First-principles data

formula & space group & system & functional & remark & result \\
\hline
transport of a substitutional Cl atom with an accompanying vacancy on the Al sublattice along the Σ3 (112)[1-10] symmetric tilt grain boundary of CsCl-prototype NiAl & - & - & RPBE & not checked against measurements; the defect's lowest form includes an antisite, and might come apart & defect segregation energy with respect to bulk NiAl (negative = bound) -1.04 eV \\
HfO$_2$ (hafnium oxide) & Pca2$_1$ & Al$_{\mathrm{Hf}}$–V$_{\mathrm{O}}$ complex, charge +2, spin 1/2, on the O site with 4 Hf at a mean 2.18 Å, about C1 symmetry, nucleus: O with 1 Al at 1.96 Å and 2 Hf at 2.05 to 2.17 Å, 2.38 Å from the atom with the most spin & PBEsol on HSE06 geometries & the electron may be partly the host's own & ¹⁷O A$_{iso}$ -27.1 MHz; axial component of the ¹⁷O hyperfine tensor, (A∥ − A$_{iso}$)/2 -37.7 MHz; nuclear quadrupole coupling constant of ¹⁷O -3.00 MHz; local spin population from Voronoi analysis 0.241 electrons \\
ferroelectric SrBi$_2$Ta$_2$O$_9$ & - & Si$_{\mathrm{Bi}}$ & r2SCAN with HSE06 band edges & this method missed its lab check & highest stable charge state 1 e; minimum stable charge state 0.00 e \\
amorphous mixed oxide of indium, gallium and zinc in the atomic proportions 2:1:3 & - & Ga atom (bonded to 4 O; 3.98 Å from the defect) at interstitial H (charge +1; as a hydroxyl; nearest metals Zn at 2.5 Å, Zn at 2.5 Å, Zn at 2.6 Å, In at 2.7 Å and In at 3.2 Å) & LAK on r2SCAN geometries & such values missed their lab check; a learned potential made the glass; includes a lasting rearrangement of the glass & gallium-71 quadrupolar coupling C_Q -15.6 MHz \\
additional tungsten atom in the amorphous GeS$_2$ matrix & - & total charge +4, E$_F$ halfway between the band edges, sample mean over cells with the metal at each cell's lowest-energy site & HSE06 on r2SCAN geometries & not checked against measurements; a learned potential made the glass; the guest binds to a flaw of the glass in some cells & solution energy relative to an isolated W atom -3.11 eV \\
a-Al$_2$O$_3$ on a-In$_3$GaZn$_2$O$_8$ & - & O vacancy (charge 0; 2.1 Å into the amorphous Al2O3 from the interface; nearest its centre are Al at 1.5 Å, Al at 1.5 Å and O at 2.6 Å) in a stack & PBEsol on HSE06 geometries & atoms' shifts narrowly missed their lab check; one small model of the interface & defect-induced ΔE$_B$(O 1s) (initial state, one atom 2.9 Å from the defect center, 3rd highest of 3 distinct values there) -0.07 eV; initial-state O 1s core-electron binding energy shift (ΔCEBE) induced by the defect on one atom lying 2.9 Å from its centre, the 2nd of 3 classes at that radius from highest to lowest value 0.04 eV; initial-state O 1s BE shift due to the defect for the atom with the highest of 3 distinct values 2.9 Å from its center 0.15 eV; initial-state shift in the 2p binding energy of one aluminum atom caused by the defect centered 2.9 Å away -0.02 eV; initial-state shift in the 2p binding energy of one aluminum atom caused by the defect centered 3.1 Å away 0.02 eV; initial-state shift in the 2p binding energy of one aluminum atom caused by the defect centered 3.2 Å away -0.01 eV \\
amorphous Ga-Zn-O with Ga:Zn = 2:1 & - & O atom (bonded to 1 Ga and 2 Zn; to 1 Ga and 3 Zn without the defect; 3.00 Å from the defect) at an O vacancy with one H 2.5 Å away (charge -1; as H on metal; the missing O was bonded to 2 Ga and 2 Zn; the metals nearest to the vacant site are Zn at 1.6 Å, Ga at 2.1 Å, Ga at 2.2 Å, Zn at 2.4 Å and Ga at 3.6 Å) & HSE06 on r2SCAN geometries & such values missed their lab check; a learned potential made the glass; metals trap two of the electrons & ¹⁷O QCC (C_Q) 4.45 MHz \\
amorphous mixed oxide of indium, gallium and zinc in the atomic proportions 4:2:3 & - & interstitial H (charge 0; as H on metal; nearest metals Zn at 1.8 Å, In at 2.0 Å, Zn at 3.1 Å, In at 3.1 Å and Zn at 3.1 Å) & HSE06 & not checked against measurements; a learned potential made the glass; the structure isn't a minimum in HSE06 & negative-U indicator E(q) − [E(q+1) + E(q−1)]/2, positive if this form is never stable, counting only the hydride at -1 2.31 eV \\
Hf(NH$_3$)F$_3$* dissociation into HfF$_3$* and NH$_3$* on the Hf/N-terminated HfN(100) surface & - & - & r2SCAN+rVV10//rev-vdW-DF2 & the same calculation in rev-vdW-DF2 missed its lab check & intrinsic activation energy of the surface step, from the adsorbed reactant 0.67 eV \\
P21/c-phase Hf$_{0.5}$Zr$_{0.5}$O$_2$ with 3.12% of the cation sites taken by Al and 1.56% of the anion sites taken by H & - & relaxed lattice parameters and positions (zero stress), one Zr$_{16}$Hf$_{15}$AlO$_{63}$H SQS, no configurational averaging & HSE06 on r2SCAN+rVV10 geometries & not checked against measurements & highest occupied electronic level measured from that of the polar Pca2_1 structure, with energies lined up at the anions 0.10 eV; conduction band edge relative to that of the polar Pca21 phase, with levels aligned at the anions -0.24 eV \\
WC & P-6m2 & Pd migration by the vacancy mechanism, on C's site, paired with a vacancy of C, rich limits set by the pure elements or spontaneous vacancies, ignoring other compounds & RPBE on r2SCAN geometries & the same calculation in r2SCAN missed its lab check; an upper bound; diffusion in real samples may be far faster & Q with thermal equilibrium vacancies (W-rich limit) 4.77 eV; Q with thermal equilibrium vacancies (C-rich limit) 5.17 eV \\
vitreous GeS$_2$ & - & one HF molecule, most favorable site in one cell, center to nearest glass atom 2.52 Å before insertion, shortest contact after insertion 1.92 Å for H–S, no thermal motion & r2SCAN+rVV10 & a learned potential made the glass & harmonic vibrational frequency of the guest's highest mode with the glass atoms frozen 2720 cm-1; harmonic vibrational frequency of the guest's 2nd highest mode with the glass atoms frozen 880 cm-1; rigid-host harmonic frequency ω of guest mode 3 (in descending order of frequency) 760 cm-1; ω$_{harm}$ of the guest (4th highest mode, fixed host) 230 cm-1; ω$_{harm}$ of the guest (5th highest mode, fixed host) 140 cm-1; ω$_{harm}$ of the guest (6th highest mode, fixed host) 90 cm-1 \\